DFT (r2SCAN) gives Ta6CN2 in P-31m an E_f of -0.92 eV atom⁻¹. AM05 predicts that an In-for-Sn substitution (In_Sn) (site 2 of 4) in Sn2Ge2C in Cm (with 25% indium) has a density of electronic states g(E) within roughly 0.4 eV on either side of the Fermi level of 0.138 states/eV per atom. DFT-PBE predicts that a (100)-oriented surface of Hf5TiC6 in C2/m (film 4.8 angstroms in thickness) (remark: doubtful: it includes the strain energy of another functional's geometry) has a surface formation energy of 3.76 J m⁻². DFT-PBEsol gives NaH in Fm-3m an a-axis length of 4.791 angstrom. When it is measured, a = 4.88 Å (rock salt, X-ray diffraction).